{"formula": "In₃GaP₂As₂", "sg": "P-4m2", "case": "[100], [001] shear strain component = +4.5%", "xc": "PBE", "ΔE vs. the undeformed cell [meV per atom]": 6.458, "shear stress [GPa]": 1.768}
{"formula": "WPI", "sg": "P-6m2", "xc": "rev-vdW-DF2", "formation energy per atom [eV atom⁻¹]": 0.24}